DFT results

* ordered Ge0.25Si0.75 [P-4m2, #115], K incorporated on the Si sublattice, an ordered alloy, on the 2g site with 2 Si + 2 Ge neighbours at a mean 2.38 Å: HSE06 hybrid DFT (remark: this charge state isn't settled) nearest-neighbour distance dNN of K (neighbour: Si), charge +2 2.93 Å, off-center distance of the K dopant, charge state +2 0.73 Å, nearest-neighbour distance dNN of K (neighbour: Si), charge +1 2.93 Å, off-center distance of the K dopant, charge state +1 1.05 Å, nearest-neighbour distance dNN of K (neighbour: Si), charge 0 2.99 Å, off-center distance of the K dopant, charge state 0 1.13 Å
* 3C-SiC [F-43m], K on C's site: DD-RSH-CAM (remark: this charge state isn't settled) nearest-neighbour distance dNN of K (neighbour: Si), charge +1 2.64 Å, off-center distance of the K dopant, charge state +1 0.02 Å, nearest-neighbour distance dNN of K (neighbour: Si), charge 0 2.67 Å, off-center distance of the K dopant, charge state 0 0.03 Å